Simulation summary

Calculations on hexagonal MgBC (space group P63/mmc) with r2SCAN yield a volume of 8.7 Å³/atom.